Task: estimate the PBE0-D3(BJ)//ωB97X-D3(BJ) result for the gas-phase abstraction Pt(CH3)3Cp + H → Pt(CH2)(CH3)2Cp + H2 (remark: the same calculation in ωB97M-V missed its lab check on activation energies).
Answer: activation enthalpy at 298 K (from separated reactants, doublet path) 14.5 kJ/mol

Task: estimate the ωB97M-V//PBE0-D3(BJ) result for the gas-phase reaction Li(OMe) → LiH + HCHO (remark: not checked against measurements; the saddle lies below the separated products).
Answer: activation enthalpy at 298 K (one step) 162.2 kJ/mol, Gibbs energy of activation at 298 K and 1 bar (one step) 157 kJ/mol, Gibbs energy of activation at 500 K and 1 bar (one step) 153 kJ/mol and Gibbs energy of activation at 700 K and 1 bar (one step) 148 kJ/mol

Q: What does CCSD(T)//PBE0-D3(BJ) give for the gas-phase reaction As(NMe2)3 + NH3 → As(NH2)(NMe2)2 + HNMe2 (remark: not checked against measurements; the barrier from the reactants' complex may be much higher)?
A: The activation enthalpy at 298 K (one step, from separated reactants) is 133.6 kJ/mol.

Task: estimate the ωB97M-V//ωB97X-D3(BJ) result for the homogeneous gas reaction in which GeCl4 and SiH3N(CH3)2 swap ligands to yield GeCl3N(CH3)2 and SiH3Cl (remark: not checked against measurements; part of the path wasn't followed, so the barrier may be higher).
Answer: activation enthalpy at 298 K (from separated reactants, singlet path) 51.4 kJ/mol